First-principles data

r2SCAN predicts that the (10-11) surface of In2Au2Sn [P-3m1] (10.1 Å film) has a ⟨dNN⟩ of 2.761 angstrom, a slab thickness between the outermost nuclei of 8.792 angstrom and a minimum nearest-neighbour distance of 2.643 angstrom.

PBEsol predicts that the (110) facet of cubic Cs2TlMnCl6 [Fm-3m] (slab thickness = 11.2 Å) has a ⟨dNN⟩ of 2.654 angstrom, a slab thickness between the outermost nuclei of 10.41 angstrom and a minimum nearest-neighbour distance of 2.240 angstrom.